H-decorated V_Ga near the Al2O3/GaN(0001) interface, 0.8 Å into the GaN from interface 1, the Ga face, (0001), of GaN against Al2O3 / HISS (remark: one site in one model; shallow levels aren't counted; includes a wider rearrangement of the stack) / stable charge state q at E_F = E_V (GaN): 4 e / q(E_F = E_CBM), GaN: -2 e
N_O substitutional defect near the SiO2/GaN interface, polar-face model, 2.6 Å into amorphous SiO2 from interface 2 (N face, (000-1), of GaN), site bonded to 2 Si / HSE06 (remark: one site in one model; shallow levels aren't counted; includes a wider rearrangement of the stack; a more oxidized form may be more stable) / stable charge state q at E_F = E_V (GaN): 3 e / q(E_F = E_CBM), GaN: -1 e